Simulation summary

GdTiO3Cl in C2/m, #12
functional: r2SCAN meta-GGA
single-crystal elastic constant C44: 34.8 GPa
single-crystal elastic constant C55: 47.2 GPa
single-crystal elastic constant C66: 37.3 GPa
single-crystal elastic constant C15: -22.8 GPa
single-crystal elastic constant C25: 2.1 GPa
single-crystal elastic constant C35: -5.0 GPa